Calculations on Sb on In's site at the intrinsic stacking fault on (111) in InP in F-43m (net charge 0, measured from its energy on the bulk site) with PBEsol on rescaled r2SCAN geometries (VASP) (remark: not checked against measurements) yield an E_site at d = 0.4 Å from the fault center (cation-face side, hexagonal layer) of -0.103 eV and a segregation energy E_seg (negative if favourable) in locally hexagonal stacking, 3.0 Å from the fault centre on the anion-face side of -0.025 eV. With PBEsol on rescaled r2SCAN geometries, we obtain for a free-standing 3.06 nm thick (111) film of NiAl in Pm-3m (37 atomic layers, both faces Al-terminated, 300 K, current along [1-21]) (remark: not checked against measurements) a Sharvin conductance per unit width with EF shifted by -0.2 eV of 29.2 G₀/nm, a Sharvin conductance per unit width with EF shifted by -0.1 eV of 27.0 G₀/nm, a Sharvin conductance per unit width with EF shifted by +0.1 eV of 28.0 G₀/nm and a Sharvin conductance per unit width with EF shifted by +0.2 eV of 27.3 G₀/nm. With LDA, we obtain for the perovskite compound SrTiO3 ((110) film clamped to the lattice of BaSnO3, space group Cc, pseudocubic axes a ≤ b) (remark: not checked against measurements; omits the quantum motion that keeps real SrTiO3 non-polar) an average polar displacement of Ti along a of 0.113 Å, a mean polar off-centring of titanium along the b axis of 0.113 Å and a mean Ti polar displacement ⟨uc⟩ of 0.190 Å. Calculations on a freestanding ZrO2 thin film with (111) surfaces and 5 cation layers derived from the cubic P-43m structure (H2O coverage of 4 per 45 Å² on each side) with one-shot HSE06 on r2SCAN+rVV10 orbitals and geometries (remark: not checked against measurements) yield an E_rel of the parent crystal (reference: bulk monoclinic P21/c) of 126.6 meV per cation.